With RPBE on r²SCAN geometries, we obtain for Ir on Zr's site in amorphous Ru50Zr50 (mean over sites) (remark: the same calculation in r2SCAN missed its lab check; a learned potential made the glass; only 1 site gave a value; sites were chosen for an easy hop of the host's atom) an activation energy of the vacancy hop relative to Zr's own (barrier difference less binding) of 0.08 eV.
Calculations on Sb on Zr's site in amorphous Zr61Ni39 (mean over sites) with PBEsol on r²SCAN geometries (remark: the same calculation in r2SCAN missed its lab check; a learned potential made the glass; only 1 site gave a value; sites were chosen for an easy hop of the host's atom) yield an activation energy of the vacancy hop relative to Zr's own (barrier difference less binding) of 0.21 eV.